(101)-oriented MgTa4Rh5 surface (P4/mmm, tetragonal), 11.4 Å thick film / PBEsol / DOS within ~0.2 eV of E_F: 0.807 states/eV per atom